Computed values

* VMnN [I41md]: PET-OMat-S (machine-learned potential) c<sub>44</sub> 63.17 GPa
* NaLiTaNbO6 [R3]: MACE-MPA-0 (machine-learned potential) c<sub>44</sub> 47.56 GPa, max. Γ phonon freq. (computed cell) 896.0 cm-1, excess enthalpy over a mechanical mixture of R3 Li<sub>2</sub>TaNbO<sub>6</sub> and R3 Na<sub>2</sub>TaNbO<sub>6</sub> 17.70 meV atom⁻¹, polycrystalline Poisson's ratio ν (Hill average) 0.259, speed of sound (longitudinal, polycrystalline) 5.560 km s⁻¹, polycrystalline shear wave velocity 3.172 km s⁻¹
* Y<sub>4</sub>AsPSe<sub>3</sub> [P-6m2]: PBEsol c<sub>44</sub> 6.63 GPa, max. Γ phonon freq. (computed cell) 257.1 cm-1, polycrystalline Poisson's ratio ν (Hill average) 0.383, speed of sound (longitudinal, polycrystalline) 4.041 km s⁻¹, polycrystalline shear wave velocity 1.758 km s⁻¹, Θ<sub>D</sub> (elastic) 198.5 K
* Mg3SiO5 [P4/nmm]: rigid-ion Morse (force field) c<sub>44</sub> 92.78 GPa, max. Γ phonon freq. (computed cell) 971.9 cm-1, polycrystalline Poisson's ratio ν (Hill average) 0.291, speed of sound (longitudinal, polycrystalline) 8.788 km s⁻¹, polycrystalline shear wave velocity 4.771 km s⁻¹, Θ<sub>D</sub> (elastic) 719.1 K
* RuRhAl<sub>2</sub> [P4/mmm]: SevenNet-0 (machine-learned potential) c<sub>44</sub> 74.49 GPa, polycrystalline Poisson's ratio ν (Hill average) 0.359
* In<sub>5</sub>N<sub>2</sub>As<sub>3</sub> [R3m]: PET-OMAD-S (machine-learned potential) c<sub>44</sub> 20.69 GPa, polycrystalline Poisson's ratio ν (Hill average) 0.340, empirical-model Hv 3.776 GPa, speed of sound (longitudinal, polycrystalline) 4.131 km s⁻¹, polycrystalline shear wave velocity 2.034 km s⁻¹, Θ<sub>D</sub> (elastic) 240.1 K
* lanthanum oxyiodide [P4/nmm]: PBE+D3(BJ) c<sub>44</sub> 17.54 GPa, polycrystalline Poisson's ratio ν (Hill average) 0.207
* In2S3 [R-3c]: WC c<sub>44</sub> 18.66 GPa, polycrystalline Poisson's ratio ν (Hill average) 0.361, speed of sound (longitudinal, polycrystalline) 4.767 km s⁻¹, polycrystalline shear wave velocity 2.223 km s⁻¹, Θ<sub>D</sub> (elastic) 264.2 K
* Bi<sub>4</sub>Te<sub>2</sub>Se [R-3m]: PBEsol c<sub>44</sub> 32.12 GPa, polycrystalline Poisson's ratio ν (Hill average) 0.267, speed of sound (longitudinal, polycrystalline) 2.891 km s⁻¹, polycrystalline shear wave velocity 1.630 km s⁻¹, Θ<sub>D</sub> (elastic) 169.6 K
* Au<sub>5</sub>CuSn<sub>6</sub> [P-3m1]: PET-OMAD-S (machine-learned potential) c<sub>44</sub> 28.99 GPa
* Ag2Ti3TeP6O24 [R3]: MACE-MPA-0 (machine-learned potential) c<sub>44</sub> 41.87 GPa, max. Γ phonon freq. (computed cell) 1176 cm-1, polycrystalline Poisson's ratio ν (Hill average) 0.288, speed of sound (longitudinal, polycrystalline) 6.156 km s⁻¹, polycrystalline shear wave velocity 3.360 km s⁻¹, Θ<sub>D</sub> (elastic) 465.8 K
* MoSiC<sub>2</sub> [P6<sub>3</sub>mc]: PET-OMAD-S (machine-learned potential) c<sub>44</sub> 49.44 GPa